Computed values

r²SCAN predicts that the (010) surface of Al1 Cd1 Cu1 S3 (Cm) (7.6 Å thick film) has an electron affinity (EA) of 3.65 eV.

rVV10 predicts that a freestanding sheet of Cl1 Cr1 S1 (P3m1) (2 monolayers) (remark: doubtful) has an electron affinity (EA) of 5.41 eV.

HISS predicts that the (100) surface of F1 O1 V1 (Pnma) (10.5 Å thick film) has an electron affinity (EA) of 2.74 eV.

r²SCAN gives the (100) surface of Mg2Zn3Te5 (I-4m2) (6.6 Å film) an electron affinity (EA) of 3.55 eV.

HISS gives the (010) surface of Ca2 La1 O6 Ta1 (C2/m) (8.8 Å thick film) (remark: doubtful: the cells may differ in a second way, such as a distortion that only some of them made, so their differences needn't come from the stated change) an electron affinity (EA) of 3.24 eV.

r²SCAN gives a (010)-oriented film of Ba2 In1 P1 Pb1 (slab thickness of about 10 Å, indexed in the ordered cell, In atoms nearest the surface replaced with Al) an electron affinity (EA) of 2.81 eV.

r²SCAN gives the (010) surface of Fe1 Nb1 O6 Sr2 (P21/c) (11.1 Å thick film) (remark: not the ground state) an electron affinity (EA) of 4.18 eV.

r²SCAN predicts that the (100) surface of In2 N4 Sc1 Y1 (I-4m2) (11.8 Å thick film) has an electron affinity (EA) of 2.80 eV.

rVV10 predicts that a freestanding sheet of As1 Sb1 Te3 (Pnma) (3 monolayers) has an electron affinity (EA) of 4.45 eV.

Experiment gives InAs (phase not stated) an electron affinity of 4.9 eV (vacuum-cleaved surface). r²SCAN predicts that the (001) surface of InAs (P42/mnm) (10.8 Å film) has an electron affinity (EA) of 4.47 eV.

GGA-PBEsol gives a (100) film of BeCN2 (about 9 Å thick (on the ordered crystal's own axes)) an electron affinity (EA) of 2.27 eV.

HSE predicts that the (010) surface of Ag1 Ba1 La1 S3 (P21/m) (4.2 Å thick film) has an electron affinity (EA) of 1.75 eV.

GAM gives a freestanding sheet of S1 Sb4 Te5 an electron affinity (EA) of 4.34 eV.

HSEsol gives a (001) film of ScSe2 (about 10 Å thick, with Te for the outermost Se) an electron affinity (EA) of 3.71 eV.

HSE gives the (010) surface of MgPb2Sn2Se5 (Imm2) (12.0 Å film) an electron affinity (EA) of 3.35 eV.

r2SCAN+rVV10 predicts that the (100) surface of Ag2 Al1 B1 O4 (I-4) (7.2 Å thick film) has an electron affinity (EA) of 4.34 eV.

HSE gives the (110) surface of H6 Pt1 Rb2 (Fm-3m) (8.9 Å thick film) an electron affinity (EA) of 1.25 eV.

GGA-PBEsol gives the (010) surface of Mg3 S1 Se2 (Immm) (10.7 Å thick film) an electron affinity (EA) of 3.16 eV.

WC predicts that the (110) surface of Bi1 La3 N1 P1 (P21/m) (7.7 Å thick film) has an electron affinity (EA) of 2.50 eV.

r²SCAN predicts that the (101) surface of Au1 La1 O1 (P4/nmm) (10.6 Å thick film) has an electron affinity (EA) of 3.21 eV.

r²SCAN gives the (100) surface of O8 Sr1 V3 (C2/m) (4.3 Å thick film) an electron affinity (EA) of 5.60 eV.

HSEsol gives a (100) film of Rb2NbO3F (about 10 Å thick, with Na for the outermost Rb) an electron affinity (EA) of 3.42 eV.

r2SCAN-L predicts that a sheet of WSeTe (Pmmn) (1 layer) has an electron affinity (EA) of 3.62 eV.

r2SCAN+rVV10 predicts that the (110) surface of Fr2NiCl6 (Fm-3m) (3.6 Å film) has an electron affinity (EA) of 5.55 eV.

r2SCAN+D3(BJ)-ATM predicts that the (001) surface of YGaF6 (Fm-3m) (8.1 Å film) has an electron affinity (EA) of 3.18 eV.

r2SCAN+D3(BJ)-ATM predicts that the (001) surface of Ge1 Mg2 O4 (Fddd) (8.1 Å thick film) has an electron affinity (EA) of 3.41 eV.

MGGAC gives the (11-20) surface of delafossite ScAgO2 (R-3m) (9.6 Å thick film) an electron affinity (EA) of 2.41 eV.

r²SCAN gives the (100) surface of CaAl2Te4 (I422) (12.0 Å film) an electron affinity (EA) of 3.79 eV.

r2SCAN+rVV10 predicts that a freestanding sheet of Bi2 F8 Ni1 has an electron affinity (EA) of 5.00 eV.

r²SCAN predicts that the (10-10) surface of 2H-CuAlO2 (P63/mmc) (9.9 Å thick film) has an electron affinity (EA) of 3.09 eV.

r2SCAN+D4 predicts that the (010) surface of Bi4 Cd1 Ga4 S1 (R3m) (6.6 Å thick film) has an electron affinity (EA) of 4.12 eV.

BEEF-vdW predicts that the (11-20) surface of Ac1 Bi2 Li2 Rb1 (P-3m1) (4.9 Å thick film) has an electron affinity (EA) of 2.84 eV.